We ran PBEsol on a neutral gallium vacancy in indium gallium zinc oxide [#160] (28-atom cell) and found that its mean outward relaxation of the nearest neighbours around the defect is 0.169 Å and its max. displacement of host atoms is 0.429 Å.
We ran PBEsol on a neutral tungsten-on-tantalum antisite defect in W3Ta [#225] (32-atom cell) and found that its mean outward relaxation of the nearest neighbours around the defect is -0.016 Å and its max. displacement of host atoms is 0.016 Å.
We ran PBEsol on a neutral manganese vacancy in manganese(II) selenide [#166] (28-atom cell) and found that its mean outward relaxation of the nearest neighbours around the defect is 0.070 Å and its max. displacement of host atoms is 0.112 Å.
We ran r²SCAN on a neutral nitrogen vacancy (site 4 of 8) in ordered Sn0.5Ge1.5SiN4 [#6] (28-atom cell) and found that its mean outward relaxation of the nearest neighbours around the defect is 0.149 Å and its max. displacement of host atoms is 0.858 Å.
When a neutral molybdenum vacancy in Pt2Mo [#71] (27-atom cell) is calculated with r²SCAN, the mean outward relaxation of the nearest neighbours around the defect is -0.002 Å and the max. displacement of host atoms is 0.056 Å.
We ran PBE on a neutral aluminum-on-indium antisite defect in AlGaInAs3 [#156] (24-atom cell) and found that its mean outward relaxation of the nearest neighbours around the defect is -0.136 Å and its max. displacement of host atoms is 0.165 Å.
We ran PBEsol on a neutral iridium vacancy (next to 9 Ir and 3 Ru) in Ir6Ru [#12] (28-atom cell) and found that its mean outward relaxation of the nearest neighbours around the defect is -0.026 Å and its max. displacement of host atoms is 0.037 Å.
When a neutral oxygen vacancy (next to 1 Ta and 2 W) in WTaO4 [#65] (24-atom cell) is calculated with r²SCAN, the mean outward relaxation of the nearest neighbours around the defect is -0.145 Å and the max. displacement of host atoms is 0.231 Å.
When a neutral hydrogen vacancy in KH2PO3S [#8] (32-atom cell) is calculated with r²SCAN, the mean outward relaxation of the nearest neighbours around the defect is 0.238 Å and the max. displacement of host atoms is 0.372 Å.
We ran r²SCAN+D3(BJ) on a neutral zirconium-on-tungsten antisite defect in ZrWS3Se [#156] (24-atom cell) and found that its mean outward relaxation of the nearest neighbours around the defect is 0.085 Å and its max. displacement of host atoms is 0.142 Å.
When a neutral Nb vacancy in Li2TaNbO6 [R3] (40-atom cell) is calculated with r²SCAN, the mean outward relaxation of the nearest neighbours around the defect is 0.249 Å and the max. displacement of host atoms is 0.664 Å.
We ran LDA on a neutral oxygen vacancy (site 2 of 2) in ordered Hf0.5Zr0.5O2 [#115] (under -0.75% of biaxial strain in the (001) plane, 24-atom cell) and found that its mean outward relaxation of the nearest neighbours around the defect is -0.041 Å and its max. displacement of host atoms is 0.076 Å.
When a neutral arsenic-on-antimony antisite defect (site 1 of 2) in ordered GaAs0.5Sb0.5 [#160] (32-atom cell) is calculated with PBEsol, the mean outward relaxation of the nearest neighbours around the defect is -0.118 Å and the max. displacement of host atoms is 0.121 Å.
When a neutral scandium-on-indium antisite defect in ordered Sc0.5In0.5N [#12] (32-atom cell) is calculated with PBEsol, the mean outward relaxation of the nearest neighbours around the defect is -0.052 Å and the max. displacement of host atoms is 0.083 Å.
We ran PBEsol on a neutral molybdenum vacancy (site 1 of 3) in Mo3NbAs4 [#6] (under -1% of biaxial strain in the (001) plane (on the ordered crystal's own axes), 32-atom cell) and found that its mean outward relaxation of the nearest neighbours around the defect is -0.092 Å and its max. displacement of host atoms is 0.173 Å.
When a neutral silicon vacancy (site 4 of 5) in SnGeCSi5 [#1] (32-atom cell) is calculated with r²SCAN, the mean outward relaxation of the nearest neighbours around the defect is -0.493 Å and the max. displacement of host atoms is 0.910 Å.
When a neutral Sb vacancy in PbSbO2Br [I4mm] (25-atom cell) is calculated with PBE, the mean outward relaxation of the nearest neighbours around the defect is 0.436 Å and the max. displacement of host atoms is 0.445 Å.
When a neutral Y vacancy (site 1 of 2) in Sc4Y3N7 [C2/m] (42-atom cell) is calculated with r²SCAN, the mean outward relaxation of the nearest neighbours around the defect is 0.159 Å and the max. displacement of host atoms is 0.236 Å.
When a neutral nitrogen vacancy in Ge2SiN4 [#122] (28-atom cell) is calculated with r²SCAN, the mean outward relaxation of the nearest neighbours around the defect is -0.066 Å and the max. displacement of host atoms is 0.198 Å.
We ran PBEsol on a neutral aluminum vacancy (site 3 of 6) in Al8As7Bi [#25] (32-atom cell) and found that its mean outward relaxation of the nearest neighbours around the defect is -0.201 Å and its max. displacement of host atoms is 0.287 Å.
When a neutral bismuth vacancy (site 2 of 6) in Bi3Te2Se [#156] (36-atom cell) is calculated with PBE+D3(BJ), the mean outward relaxation of the nearest neighbours around the defect is -0.091 Å and the max. displacement of host atoms is 0.262 Å.
When a neutral aluminum vacancy (site 3 of 5) in ordered AlP0.8As0.2 [#160] (30-atom cell) is calculated with LDA, the mean outward relaxation of the nearest neighbours around the defect is -0.143 Å and the max. displacement of host atoms is 0.149 Å.
We ran PBE on a neutral N vacancy in Hf2ZrCN2 [I4/mmm] (30-atom cell) and found that its mean outward relaxation of the nearest neighbours around the defect is 0.064 Å and its max. displacement of host atoms is 0.086 Å.
When a neutral sulfur vacancy (site 3 of 4) in Mo3NbS8 [#187] (36-atom cell) is calculated with PBE+D3(BJ), the mean outward relaxation of the nearest neighbours around the defect is 0.010 Å and the max. displacement of host atoms is 0.072 Å.
When a neutral Cu vacancy (5-fold site) in SrCu2Sb2 [P4/nmm] (30-atom cell) is calculated with PBE, the mean outward relaxation of the nearest neighbours around the defect is -0.070 Å and the max. displacement of host atoms is 0.187 Å.
We ran PBEsol on a neutral O vacancy (site 1 of 2) in MgC4H4O4 [C2] (26-atom cell) and found that its mean outward relaxation of the nearest neighbours around the defect is -0.129 Å and its max. displacement of host atoms is 0.674 Å.
We ran PBEsol on a neutral carbon vacancy (site 3 of 3) in Si6C5Ge [#146] (24-atom cell) and found that its mean outward relaxation of the nearest neighbours around the defect is -0.097 Å and its max. displacement of host atoms is 0.188 Å.
When a neutral aluminum vacancy in AlGaNP [#160] (28-atom cell) is calculated with PBE (remark: doubtful: the result may have an error that comes from the set-up or the analysis), the mean outward relaxation of the nearest neighbours around the defect is 0.133 Å.
We ran r²SCAN+D3(BJ) on a neutral beryllium vacancy in alpha-beryllium chloride (30-atom cell) and found that its mean outward relaxation of the nearest neighbours around the defect is -0.072 Å and its max. displacement of host atoms is 0.223 Å.
When a neutral Se vacancy (site 3 of 3) in Cd2SSe [P3m1] (36-atom cell) is calculated with PBEsol, the mean outward relaxation of the nearest neighbours around the defect is -0.514 Å and the max. displacement of host atoms is 0.570 Å.
We ran PBE on a neutral Ag vacancy (site 2 of 2) in Ag2InGaS4 [I-4] (32-atom cell) and found that its mean outward relaxation of the nearest neighbours around the defect is -0.120 Å and its max. displacement of host atoms is 0.132 Å.
When a neutral Nb vacancy in NbC [I4/mmm] (under -0.8% of biaxial strain in the (001) plane, 32-atom cell) is calculated with PBEsol, the mean outward relaxation of the nearest neighbours around the defect is 0.005 Å and the max. displacement of host atoms is 0.057 Å.